Simulation summary

r²SCAN ΔSCF on r²SCAN+rVV10 geometries predicts that a Sb atom (in C4H11N2Sb; bonded to 2 N, and to O of the surface) of the adsorbed product of the step O-Sb(NMe2)2* + H → O-Sb(NMe2)(NMeCH2)* + H2 (earlier: Sb(NMe2)3 binds at O-H and loses NMe2 as HNMe2) on α-cristobalite SiO2(101) with 4.9 single silanols per nm² (coverage 0.61 per nm²) (remark: its lab check passed, but had no case like this; its calibration, in a metal, may not carry over; the product may have lower forms; less sure, as electrons probably drifted into a level that the hole pulls down) has a Sb 3d5/2 binding energy (referenced to the vacuum level of the adsorbate-free surface, calibrated to one measured line) of 535.62 eV.